r²SCAN+rVV10 predicts that MnFeSe4 (P2/m) has a shear elastic modulus of 19.7 GPa, a modulus of elasticity in tension of 50.7 GPa, a Poisson ratio of 0.28, a volumetric mass density of 5.87 g cm⁻³, a B of 33.5 GPa and an A^U of 3.0. r2SCAN predicts that Au4GaSn (C2/m) has a volume-specific absorption cross-section σ_abs/V of a small sphere in H₂O (400–700 nm) of 14 μm²/μm³ and a volume-specific absorption cross-section σ_abs/V of a small sphere in H₂O (700–1350 nm) of 2.9 μm²/μm³.